## BaPt2GeBi (space group P21/m)
rMS-RPBEl results
DOS near EF (about ±0.2 eV): 0.381 states/eV per atom

## Al2CuCoRu2 (space group P4/mmm)
PBEsol results
DOS near EF (about ±0.2 eV): 1.075 states/eV per atom
Hill shear modulus: 104.1 GPa
E_Hill: 269.3 GPa
elastic stiffness coefficient c11: 292.9 GPa
elastic stiffness coefficient c12: 171.8 GPa
elastic stiffness coefficient c13: 181.1 GPa